Simulation summary

formula & space group & case & theory & vacancy formation energy of the most electronegative element [eV] & change in net magnetic moment per vacancy [Bohr magnetons] \\
\hline
ordered RbIn$_{0.5}$Al$_{0.5}$H$_{2}$ & Pmma & neutral H vacancy & DFT-r2SCAN & 0.96 & 0.00 \\